First-principles data

formula & system & method & remark & result \\
\hline
2×1 reconstruction of the clean Si(001) surface & reaction SiH3CH3(g) → SiH2CH3* + H* (dissociative adsorption) at the two atoms of one dimer (bare Si and bare Si), 2.36 nm² cell & transition-state theory on rev-vdW-DF2//r²SCAN+rVV10 & r2SCAN+rVV10 missed its lab check on barriers & log10 of the rate in s⁻¹ per unoccupied site for gas-phase reactant at 1 Torr crossing the barrier at 400 °C 2.6; log10 of the rate in s⁻¹ per unoccupied site for gas-phase reactant at 1 Torr crossing the barrier at 600 °C 2.5; log10 of the rate in s⁻¹ per unoccupied site for gas-phase reactant at 1 Torr crossing the barrier at 800 °C 2.5; log10 of the rate in s⁻¹ per unoccupied site for gas-phase reactant at 1 Torr crossing the barrier at 1000 °C 2.5; log10 k (s⁻¹) for barrier crossing from the adsorbed state, 400 °C 9.6; log10 k (s⁻¹) for barrier crossing from the adsorbed state, 600 °C 10.2 \\
α-cristobalite SiO$_2$(101) with single silanols (one OH per surface Si) at 4.9 per nm² & reaction O-SiH(NMe2)2* + O3 → O-Si(NMe2)2(OOOH)* (oxidant's insertion; following O-H* + SiH(NMe2)3 → O-SiH(NMe2)2* + HNMe2; the grafted Si is bonded to one O of the surface), 1.63 nm² cell & transition-state theory on HSE06-D3(BJ)//r²SCAN+rVV10 & not checked against measurements; one determinant describes ozone poorly & log10 of the rate in s⁻¹ per unoccupied site for gas-phase reactant at 1 Torr crossing the barrier at 100 °C 2.4; log10 of the rate in s⁻¹ per unoccupied site for gas-phase reactant at 1 Torr crossing the barrier at 200 °C 2.5; log10 of the rate in s⁻¹ per unoccupied site for gas-phase reactant at 1 Torr crossing the barrier at 300 °C 2.6; log10 of the rate in s⁻¹ per unoccupied site for gas-phase reactant at 1 Torr crossing the barrier at 400 °C 2.7; log10 k (s⁻¹) for barrier crossing from the adsorbed state, 100 °C 11.1; log10 k (s⁻¹) for barrier crossing from the adsorbed state, 200 °C 11.7 \\
chlorine-covered germanium (110) surface & reaction SiH4(g) + Cl* → H* + SiH3Cl(g) (exchange with a surface group; the two bonds swap partners) at a surface Ge atom, 1.36 nm² cell & transition-state theory on RPBE//r²SCAN+rVV10 & not checked against measurements; includes the strain of a crowded layer & log10 of the rate in s⁻¹ per unoccupied site for gas-phase reactant at 1 Torr crossing the barrier at 300 °C -18.5; log10 of the rate in s⁻¹ per unoccupied site for gas-phase reactant at 1 Torr crossing the barrier at 400 °C -15.4; log10 of the rate in s⁻¹ per unoccupied site for gas-phase reactant at 1 Torr crossing the barrier at 500 °C -13.0 \\
hydrogen-passivated (2×1) reconstruction of the silicon (001) surface, outside the reaction site & reaction GeH4(g) → GeH3* + H* (dissociative adsorption) at the two atoms of one dimer (bare Ge and bare Ge), 2.36 nm² cell & transition-state theory on HSE06-D3(BJ)//r²SCAN+rVV10 & r2SCAN+rVV10 missed its lab check on barriers & log10 of the rate in s⁻¹ per unoccupied site for gas-phase reactant at 1 Torr crossing the barrier at 400 °C 1.5; log10 of the rate in s⁻¹ per unoccupied site for gas-phase reactant at 1 Torr crossing the barrier at 600 °C 1.9; log10 of the rate in s⁻¹ per unoccupied site for gas-phase reactant at 1 Torr crossing the barrier at 800 °C 2.2; log10 of the rate in s⁻¹ per unoccupied site for gas-phase reactant at 1 Torr crossing the barrier at 1000 °C 2.5; log10 k (s⁻¹) for barrier crossing from the adsorbed state, 400 °C 8.0; log10 k (s⁻¹) for barrier crossing from the adsorbed state, 600 °C 9.0 \\
stepped 4H-SiC(0001) surface with bilayer steps, H-terminated except at the reaction site & reaction C2H4(g) → C2H4* (addition to dangling bonds; one C atom bonds to each site) at two neighbouring atoms of a step's edge (bare C and bare C), 2.62 nm² cell & transition-state theory on rev-vdW-DF2//r²SCAN+rVV10 & r2SCAN+rVV10 missed its lab check on barriers; a spin crossing wasn't calculated; a structure isn't fully relaxed; its electronic state is in doubt & log10 of the rate in s⁻¹ per unoccupied site for gas-phase reactant at 1 Torr crossing the barrier at 1100 °C 2.0; log10 of the rate in s⁻¹ per unoccupied site for gas-phase reactant at 1 Torr crossing the barrier at 1350 °C 2.2; log10 of the rate in s⁻¹ per unoccupied site for gas-phase reactant at 1 Torr crossing the barrier at 1600 °C 2.3 \\
H-terminated Si$_{0.75}$Ge$_{0.25}$(001)-(2×1) apart from the reaction site, pseudomorphically strained to Si (−1.0%) & reaction Ge2H6(g) → GeH3* + GeH3* (dissociative adsorption; GeH3 goes to the Ge atom and GeH3 to the Si atom) at the two atoms of one dimer (bare Si and bare Ge), 2.36 nm² cell & transition-state theory on RPBE//r²SCAN+rVV10 & r2SCAN+rVV10 missed its lab check on barriers; one random arrangement of the alloy & log10 of the rate in s⁻¹ per unoccupied site for gas-phase reactant at 1 Torr crossing the barrier at 400 °C -4.7; log10 of the rate in s⁻¹ per unoccupied site for gas-phase reactant at 1 Torr crossing the barrier at 600 °C -3.2; log10 of the rate in s⁻¹ per unoccupied site for gas-phase reactant at 1 Torr crossing the barrier at 800 °C -2.2; log10 of the rate in s⁻¹ per unoccupied site for gas-phase reactant at 1 Torr crossing the barrier at 1000 °C -1.5 \\
β-Si3N4(0001) with 6.0 NH2 and 6.0 NH per nm² & reaction N-H* + HfBr4 → N-HfBr3* + HBr (first ligand exchange), 1.50 nm² cell & transition-state theory on r²SCAN+rVV10 & this method missed its lab check on barriers; a lower path may exist; the products lie above the transition state & log10 of the rate in s⁻¹ per unoccupied site for gas-phase reactant at 1 Torr crossing the barrier at 200 °C 4.0; log10 of the rate in s⁻¹ per unoccupied site for gas-phase reactant at 1 Torr crossing the barrier at 300 °C 3.1; log10 of the rate in s⁻¹ per unoccupied site for gas-phase reactant at 1 Torr crossing the barrier at 400 °C 2.5 \\
clean surface of amorphous InGaZnO$_4$ & etch step *In + *OH + HF(g) → *In-F + H2O(g) (HF turning OH into H2O, with its F going to In; once the site has reacted with 1 HF), 1.16 nm² cell & transition-state theory on HSE06-D3(BJ)//r²SCAN+rVV10 & not checked against measurements; one patch of a glass that a learned potential made; the products lie above the transition state & base-10 logarithm of the forward rate per unoccupied site in s⁻¹, from the gas at 1 Torr, 25 °C 4.9; base-10 logarithm of the forward rate per unoccupied site in s⁻¹, from the gas at 1 Torr, 250 °C 3.7; base-10 logarithm of the forward rate per unoccupied site in s⁻¹, from the gas at 1 Torr, 600 °C 3.1; log10 k (k in s⁻¹) at 25 °C, starting from the adsorbed state 8.8; log10 k (k in s⁻¹) at 250 °C, starting from the adsorbed state 10.1; log10 k (k in s⁻¹) at 600 °C, starting from the adsorbed state 10.7 \\